Computed values

Crystal, Case, Theory, Remark, Result
bare (0001) surface of β-Si3N4 in a reconstructed form, "one impact of a neutral 25 eV O atom, normal incidence, impact line 1.78 Å from a N atom 0.8 Å below the top and 0.46 Å from a Si atom 1.9 Å below the top, slab at 0 K", r2SCAN+rVV10 on r2SCAN geometries, "not checked against measurements; one trajectory, not a mean", "lasting energy change (of the relaxed slab holding the O and whatever left it, at rest, over the untouched slab and the free projectile) -4.41 eV"
"fluorinated monoclinic HfO2(-111), with 18.3 F per nm²", "one impact of a neutral 50 eV Xe atom, incident along the normal, on a line that passes 1.14 Å from F 1.0 Å above the top and 1.30 Å from Hf 0.5 Å below the top, slab at 0 K", r2SCAN+rVV10 on r2SCAN geometries, "not checked against measurements; one trajectory, not a mean", "lasting energy change (of the relaxed slab and whatever left it, at rest, over the untouched slab and the free projectile) 3.91 eV"
"bare Ge(100), with buckled dimers (p(2×2))", "one impact of a neutral 25 eV Ar atom, incident along the normal, on a line that passes 0.78 Å from Ge 3.0 Å below the top and 1.28 Å from Ge 4.4 Å below the top, slab at 0 K", RPBE on r2SCAN geometries, "not checked against measurements; not converged with the k-mesh; one trajectory, not a mean", "lasting energy change (of the relaxed slab and whatever left it, at rest, over the untouched slab and the free projectile) 1.60 eV"
F/Si(100) at a coverage of 13.5 atoms/nm² (starting from the clean p(2×2) buckled-dimer surface), "one impact of a neutral 35 eV Ar atom, normal incidence, aim point 0.1 Å from the highest-lying Si, line–atom distances 1.30 Å (F, 0.8 Å above top) and 1.50 Å (F, 0.6 Å above top), 0 K slab", RPBE on r2SCAN geometries, "not checked against measurements; one trajectory, not a mean", "lasting energy change (of the relaxed slab and whatever left it, at rest, over the untouched slab and the free projectile) 2.43 eV"
bare Cu(111) slab, "one impact of a neutral 50 eV Ar atom, projectile launched 30° from the normal, aimed to miss one top-layer copper atom by 0.53 Å and another by 1.92 Å, 0 K substrate", r2SCAN+rVV10 on r2SCAN geometries, "not checked against measurements; one trajectory, not a mean", "lasting energy change (of the relaxed slab and whatever left it, at rest, over the untouched slab and the free projectile) 1.92 eV"
bare non-crystalline InGaZnO4, "one impact of a neutral 25 eV Cl atom, normal incidence, impact line 0.86 Å from an O atom 2.0 Å below the top and 1.02 Å from a Zn atom 2.0 Å below the top, slab at 0 K", RPBE on r2SCAN geometries, "not checked against measurements; one trajectory, not a mean; a learned potential made the glass", "lasting energy change (of the relaxed slab holding the Cl and whatever left it, at rest, over the untouched slab and the free projectile) 2.54 eV"
bare non-crystalline Al2O3, "one impact of a neutral 50 eV Ar atom, along the surface normal, targeted 0.1 Å off the highest Al atom, path 0.10 Å from Al (0.5 Å below the top) and 1.69 Å from O (at the top), 0 K slab", PBEsol on r2SCAN geometries, "not checked against measurements; one trajectory, not a mean; a learned potential made the glass; too near zero to tell its sign", "lasting energy change (of the relaxed slab and whatever left it, at rest, over the untouched slab and the free projectile) 0.11 eV"
freestanding graphene, "one impact of a neutral 50 eV Ar atom, impacting along the normal, in-plane distances 1.10 Å and 1.11 Å from two uppermost C atoms, at 0 K", DFT-r2SCAN, "not checked against measurements; a longer run might end differently; one trajectory, not a mean", "lasting energy change (of the relaxed slab and whatever left it, at rest, over the untouched slab and the free projectile) 8.44 eV"